At the a mean-field microkinetic model on RPBE//rev-vdW-DF2 (worse than guessing on published processes) level, thermal ALD of Mo on Mo(110) using Mo(CH₂CHCH₂)₄ and H₂O₂ (doses: 10 Pa for 2 s then 100 Pa for 10 s, with 5 s purges) (remark: this model missed its lab check; the precursor already loosens a ligand as it lands; the model has no sink for the precursor's carbon, so any that stays limits growth; saturation is unsure, as dense layers rebuild the surface; no growth of Mo, with solid Mo4O11 favoured; that may be false, as this functional puts deposition too far uphill) shows a net Mo gain per ALD cycle at a substrate temperature of 100 °C of 0.00 atoms/nm², a net Mo gain per ALD cycle at a substrate temperature of 200 °C of 0.00 atoms/nm² and a net Mo gain per ALD cycle at a substrate temperature of 300 °C of 0.00 atoms/nm².